* Fr2KBr3 in P-3m1: r²SCAN+rVV10 shifted to the HSE06 gap n(0) 1.65, ε∞ 2.73, 589 nm refractive index 1.68, birefringence in the long-wavelength limit 0.007, double refraction for 589 nm light 0.008, constringence 37
* TaRhGa2 in P4/mmm: r2SCAN calculated energy band gap 0.00 eV
* YHf4N6 in Cmcm: r2SCAN D(EF) 0.095 per eV per atom
* SrAg2BS4 in I-42m: r2SCAN unscreened Drude plasma energy 2.32 eV, lowest bare plasma energy over all polarisations 2.18 eV, lowest-energy plasmon 17.29 eV, percentage of solar radiation absorbed by an opaque slab 75 %, visible light transmittance of a 10 nm film 86 %, spectral width of the hyperbolic regime 0.00 eV